Simulation summary

[r²SCAN] hexagonal CrH [P63/mmc]: Poisson's ratio (polycrystalline average) = 0.0930